Calculated properties

We ran r²SCAN+rVV10 on GeSc2Te4 in R-3m (ε_biax = +0.5% in the (0001) plane) (remark: without LO-TO splitting) and found that its highest phonon wavenumber at q = 0 (without LO–TO splitting) is 247 cm⁻¹.
We ran DFT (PBEsol) on La3FeSb in P4mm (remark: without LO-TO splitting) and found that its highest phonon wavenumber at q = 0 (without LO–TO splitting) is 132 cm⁻¹.
We ran BEEF-vdW on NiTe2 (nickel ditelluride) in Pnnm (remark: without LO-TO splitting) and found that its highest phonon wavenumber at q = 0 (without LO–TO splitting) is 182 cm⁻¹.
We ran HSE06 hybrid DFT on HgGa4As4Se in R3m (remark: without LO-TO splitting) and found that its highest phonon wavenumber at q = 0 (without LO–TO splitting) is 277 cm⁻¹.